DFT results

Q: What does r²SCAN+rVV10 give for a surface Si atom (bonded to 4 Ni and Si, and to N of the adsorbate; 0.2 Å above the adsorbate-free surface's top heavy atom) beside intact adsorbed SiMe3(NMe2) on clean NiSi(010) slab (Miller indices referred to the Pnma cell with b shortest) (surface concentration Γ = 0.89 nm⁻²) (remark: the thin slab distorts; the surface is metastable, as it has a lower form)?
A: The shortest bond length Si-Ni is 2.26 Å, the longest bond length Si-Ni is 2.42 Å, the bond length Si-Si is 2.50 Å and the bond length Si-N (to the adsorbate) is 2.02 Å.